Crystal  Case  Functional  Remark  Result
ZB GaAs  pair made of a gallium vacancy and a tellurium atom occupying an arsenic lattice site, in its lowest form at each charge  DFT-HSE06  -  ΔV_rel (q = -2, E_F = E_V) -5.5 Å³; trace of the relaxation volume tensor for q = -2, E_F at the CBM -43.0 Å³; change in formation energy per unit tensile biaxial strain in the (001) plane for charge state -2 with the Fermi level at the valence band maximum 29 meV/%; rate of change of the formation energy with uniaxial-stress tensile strain along [110], q = -2, Fermi energy at the valence band edge, lowest value over orientations 9 meV/%; formation energy change per unit tensile strain under [110] uniaxial stress, highest value over orientations, q = -2, E_F at the valence band maximum 19 meV/%
Ta(CH3O)(CH3)4···Al(CH3O)(CH3)2 product complex formed by gas-phase ligand exchange between Ta(CH3O)2(CH3)3 and Al(CH3)3  singlet  ωB97M-V//ωB97X-D3(BJ)  not checked against measurements  relative enthalpy ΔH at 298 K (isolated reactants taken as zero) -109.4 kJ/mol